1. Ga2MgCa5 (Fmmm, orthorhombic), neutral Mg-site vacancy, 32-atom host supercell, chemical potentials taken from the elemental phases: MACE-MPA-0 (machine-learned potential) defect formation energy 0.5 eV
2. ordered Cd0.5Hg0.25Zn0.25S (P-4m2, tetragonal), neutral Zn-site vacancy, 32-atom host supercell, chemical potentials taken from the elemental phases: PBEsol defect formation energy 3.9 eV
3. SrAuF4 (I4/mcm), neutral Au-on-Sr antisite, 24-atom cell, from the pure elements: vdW-DF3-opt1 (remark: doubtful: it includes the strain energy of another functional's geometry) defect formation energy 10.0 eV
4. Ga2In4P3As3 (P-4m2, tetragonal), neutral In-site vacancy (site 2 of 2), 24-atom host supercell, chemical potentials taken from the elemental phases: PET-OMat-S+D3(BJ) (machine-learned potential) defect formation energy 3.0 eV
5. Au6PdBa2Si (R-3m, rhombohedral), neutral Pd on the Au site, 30-atom host supercell, chemical potentials taken from the elemental phases: r2SCAN+D3(BJ)-ATM defect formation energy -0.2 eV
6. lanthanum scandate (P-6m2, hexagonal), neutral La-site vacancy, 45-atom host supercell, chemical potentials taken from the elemental phases: r²SCAN defect formation energy 9.5 eV
7. RuSrGe3 (P63/mmc, hexagonal), neutral Sr-site vacancy, 30-atom host supercell, chemical potentials taken from the elemental phases: r²SCAN defect formation energy 3.0 eV
8. ordered Ga0.375Al0.625As (Cm, monoclinic), neutral native Ga interstitial, 64-atom host supercell, chemical potentials taken from the elemental phases: PBEsol (remark: doubtful) defect formation energy 2.3 eV